Simulation summary

When an individual Ta adatom at the Ir(111) B-step with triangular microfacets is calculated with transition-state theory on r2SCAN+rVV10 (remark: this method missed its lab check on barriers; the program warned about an electronic state), the rate per path of descending the step by a hop (25 °C) is 7.1e-06 s⁻¹, the rate per path of descending the step by a hop (100 °C) is 0.024 s⁻¹, the rate per path of descending the step by a hop (250 °C) is 260 s⁻¹ and the rate per path of descending the step by a hop (400 °C) is 44000 s⁻¹.

We ran rev-vdW-DF2 on the O-transfer step from adsorbed OCFO to the Cu(111) surface, OCFO* → CFO* + O* (remark: not checked against measurements) and found that its reaction energy (each species adsorbed separately) is 1.30 eV.

We ran rev-vdW-DF2//r2SCAN+rVV10 on the ligand transfer F* + Hhfac → hfac* + HF, which hands hfac to a top Li atom (originally bonded to 5 F) on LiF(100) (1.18 nm² cell) (remark: not checked against measurements; the product has a lower form) and found that its reaction energy (from the separated reactants to the separated products) is 1.17 eV.

When the reaction Ni(iPr-amd)2(g) + 3 Al(C2H5)3(g) → NiAl(s) + 2 Al(iPr-amd)(C2H5)2(g) + 5 C2H4(g) + 5/2 H2(g) (iPr-amd: N,N'-diisopropylacetamidinate) is calculated with rev-vdW-DF2 (remark: this method missed its lab check, putting depositions too far uphill), the electronic reaction energy is -1.33 eV, the reaction free energy with each gas at 1 bar (200 °C) is -5.29 eV, the reaction free energy with each gas at 1 bar (300 °C) is -5.98 eV and the reaction free energy with each gas at 1 bar (400 °C) is -6.66 eV.

We ran transition-state theory on r2SCAN+rVV10 with PBEsol's prefactor on an isolated Cu adatom on Ta(110) with 25% Mn in the top layer (remark: not checked against measurements; the clean slab's structure differs between functionals; the added element's arrangement is assumed) and found that its rate per path of hopping in the easiest direction (25 °C) is 2000 s⁻¹, its rate per path of hopping in the easiest direction (100 °C) is 130000 s⁻¹, its rate per path of hopping in the easiest direction (250 °C) is 1.5e+07 s⁻¹ and its rate per path of hopping in the easiest direction (400 °C) is 2.2e+08 s⁻¹.

We ran r2SCAN ΔSCF on r2SCAN+rVV10 geometries on a surface O atom (bonded to 2 Al; accepting an H bond from N; 2.3 Å below the adsorbate-free surface's top heavy atom) beside reacted Zr(NEtMe)4 (turned into C12H33N4Zr (with H from the slab, on O)) on a-Al2O3 (7.2 OH/nm²) (coverage 0.45 per nm²) (remark: its lab check passed, but had no case like this; one small patch, and a learned potential made the glass; the surface is metastable, as it has a lower form; other products may be lower) and found that its core-level O 1s binding energy (from the vacuum level of the adsorbate-free surface, calibrated to one measured line) is 535.29 eV, its core-level O 1s binding-energy shift (relative to the substrate's own line) is -0.74 eV, its initial-state part of the O 1s shift (relative to the substrate's own line) is -0.53 eV and its final-state (screening) part of the O 1s shift (relative to the substrate's own line) is -0.21 eV.

We ran rev-vdW-DF2 on an ordered monolayer of the amine C18H39N (R-NH2 → RNH2*, R = octadecyl) on bare rutile TiO2(110) (5.23 molecules per nm², 2 per cell) (remark: this kind of calculation missed its lab check; sensitive to the slab's thickness; not every molecule is bonded to the surface) and found that its monolayer thickness (from the uncoated surface's top atom to the molecules', not counting H) is 22.0 Å.

When the Cl_i defect in Hf (hafnium) (space group P63/mmc) (under 1 bar each of HCl and H2, if no compound forms) is calculated with r2SCAN+rVV10 on rescaled r2SCAN geometries (remark: not checked against measurements), the log10 of the solubility in Cl atoms per host atom (100 °C) is -5.7, the log10 of the solubility in Cl atoms per host atom (400 °C) is -5.6 and the log10 of the solubility in Cl atoms per host atom (800 °C) is -5.4.

We ran r2SCAN+rVV10 on the reaction N-Zr(NEtMe)3* + N2H4 → N-Zr(NEtMe)2(NHNH2)* + HNEtMe (co-reactant's ligand exchange; following N-H* + Zr(NEtMe)4 → N-Zr(NEtMe)3* + HNEtMe; the grafted Zr is bonded to one NH and one NH2 of the surface) on (0001) face of β-Si3N4 bearing 6.0 NH2 and 6.0 NH per 100 Å² (1.50 nm² cell) and found that its highest occupied level of the slab (after the step, with any gaseous product gone, relative to vacuum) is -4.30 eV, its lowest unoccupied level of the slab (after the step, with any gaseous product gone, relative to vacuum) is -1.25 eV and its change in the cell's outward dipole (after the step, with any gaseous product gone, from the surface before the step) is -0.12 e Å.

We ran ωB97X-D3(BJ) on gaseous GeH3(hmds)⁺ (doublet, cation of: (bis(trimethylsilyl)amino)germane) and found that its Ge-H distance (center to ligand) is 1.525 Å, its Ge-N distance is 1.917 Å, its smallest H-Ge-H angle is 113 degrees, its largest H-Ge-H angle is 114 degrees, its smallest H-Ge-N angle is 104 degrees and its largest H-Ge-N angle is 107 degrees.

We ran ωB97X-D3(BJ) on the gas-phase ligand exchange ReF6 + SiH3N(CH3)2 → Re(N(CH3)2)F5 + SiH3F and found that its reaction entropy at 298 K and 1 bar is -3.2 J/(mol K) and its zero-point contribution to the reaction enthalpy is 2.4 kJ/mol.

When the etch step (*O)3Si(OH) + HF(g) + NH3(g) → (*O)2SiF(OH) + *OH + NH3(g) (HF breaking the Si-O back bond, with NH3 as the proton's relay) on amorphous SiO2 surface bearing 1.4 free OH groups per square nanometer (at the Si that starts bonded to O at 1.62, O at 1.63, O at 1.65 and O at 1.66 Å, whose 1.66 Å bond breaks, 1.45 nm² cell) is calculated with HSE06-D3(BJ)//r2SCAN+rVV10 with a ωB97M-V cluster correction (remark: not checked against measurements; one patch of a glass that a learned potential made; one site of one small amorphous model; the surface is metastable, as it has a lower form), the co-adsorption energy of both molecules before reaction (negative if bound) is -1.34 eV and the reaction energy (from the separated reactants to the adsorbed products, before desorption) is -2.69 eV.

When an extra Pd atom in amorphous TaB2 (relaxed from the largest voids, mean over sites) is calculated with RPBE on r2SCAN geometries (remark: not checked against measurements; a learned potential made the glass; the glass settled further at some sites), the solution energy (against bulk Pd) is 0.73 eV.

We ran r2SCAN+rVV10 on a Cl atom (bonded to Al, and to Hf of the surface) of intact adsorbed AlMe2Cl on fluorinated m-HfO2(-111) slab with 18.3 F atoms per nm² of surface (coverage 0.76 per nm²) (remark: the surface is metastable, as it has a lower form; a bond of the surface opens) and found that its bond length Cl-Al is 2.31 Å, its bond length Cl-Hf (to the surface) is 2.66 Å and its height above the adsorbate-free surface's top heavy atom is 0.5 Å.

We ran r2SCAN on the Mn_i defect in Cu2O (cuprous oxide) (space group Pn-3m) (remark: the guest may have taken a host atom's site) and found that its Bader charge of the Mn atom (defect charge +1) is 1.09 e.

When gaseous ZnCl(NC4H8) (name: chloro(pyrrolidino)zinc) is calculated with binary-encounter-Bethe (BEB) theory on G0W0 levels//ωB97X-D3(BJ) (remark: not checked against measurements), the electron-impact ionization rate coefficient (Maxwellian electrons, kT = 2 eV) is 5.4e-16 m³/s, the electron-impact ionization rate coefficient (Maxwellian electrons, kT = 3 eV) is 4.1e-15 m³/s, the electron-impact ionization rate coefficient (Maxwellian electrons, kT = 5 eV) is 2.6e-14 m³/s and the electron-impact ionization rate coefficient (Maxwellian electrons, kT = 10 eV) is 1.3e-13 m³/s.

We ran PBEsol on Sn/Rh(100) (single adatom) (remark: the same calculation in r2SCAN+rVV10 missed its lab check on metal adatoms) and found that its adsorption energy from the free atom (negative if bound) is -5.622 eV.

When the Sc_Mo defect in AlMo3 (space group Pm-3n) is calculated with PBEsol on r2SCAN geometries (remark: not checked against measurements), the solution energy (against bulk Sc and bulk Mo) is 0.49 eV.

When a Zn atom (bonded to 4 O; 3.80 Å from the defect) at an O vacancy with one H 3.2 Å away (charge -1; as H on metal; the missing O was bonded to 2 In, 1 Ga and 1 Zn; the metals nearest to the vacant site are Ga at 1.5 Å, In at 1.9 Å, In at 2.1 Å, Ga at 3.7 Å and In at 3.8 Å) in amorphous 4:1:1 indium-gallium-zinc oxide is calculated with r2SCAN (remark: such values missed their lab check; a learned potential made the glass; it may ionize in a larger cell; metals trap two of the electrons, and in HSE06 such forms are almost never as stable as charge +1; includes a lasting rearrangement of the glass), the quadrupole coupling C_Q of ⁶⁷Zn is 18.5 MHz and the field-gradient asymmetry η is 0.50.

When the Ge–Si bond-breaking reaction in the etching of SiGe by aqueous OH⁻ with N(CH3)4⁺, modeled by the GeH2(OH)-SiH3 cluster (3 further explicit waters, etchant at 1 mol/L, its parts already together, associative path) is calculated with PBE0-D3(BJ)/SMD//B3LYP-D4 (remark: this method missed its lab check; ωB97M-V's barriers for Ge and SiGe are far above those from measured etch rates), the Gibbs energy barrier at 25 °C (largest rise from the reactants or any minimum reached first) is 85.8 kJ/mol and the log10 of the Eyring rate per bond in s⁻¹ (25 °C, 1 mol/L of preassociated etchant) is -2.2.

When the mean spectrum of 56 random O atoms in amorphous indium zinc oxide with an atomic In:Zn ratio of 1:3 (defect-free, 1 eV broadening, energy scale calibrated to ZnO's measured peak) is calculated with r2SCAN with a full core hole (remark: such values missed their lab check; a learned potential made the glass), the onset of the O K-edge absorption (where the cross-section reaches 0.25 Mb) is 531.83 eV, the centroid of the O K-edge absorption (over 528 to 548 eV) is 538.48 eV and the peak energy of the O K-edge absorption (the only peak) is 534.4 eV.

When monolayer Al2Te3 in the α-In2Se3 structure (in a form that is polar, but stacked as AbBaC, on its own relaxed lattice) is calculated with PBEsol (remark: not checked against measurements; the gap closes away from the polar form, so it's sensitive to the k-mesh), the energy relative to the polar form is 6.79 meV per 5-atom cell.

When a Cl atom (bonded to 2 Ga of the surface) of reacted SiMe3Cl (split into C3H9Si (on O) and Cl (on Ga)) on bare (010)-oriented β-Ga2O3 surface (coverage 0.73 per nm²) is calculated with HSE06 ΔSCF on r2SCAN+rVV10 geometries (remark: not checked against measurements; the surface is metastable, as it has a lower form; other products may be lower), the core-level Cl 2p3/2 binding-energy shift (relative to Cl bonded to Si in gaseous SiMe3Cl) is 0.07 eV.

We ran RPBE on r2SCAN geometries on Sb on Ru's site in amorphous Ru70Ta30 (mean over sites) (remark: the same calculation in r2SCAN missed its lab check; a learned potential made the glass; only 2 sites gave a value; sites were chosen for an easy hop of the host's atom) and found that its activation energy of the vacancy hop relative to Ru's own (barrier difference less binding) is -0.91 eV.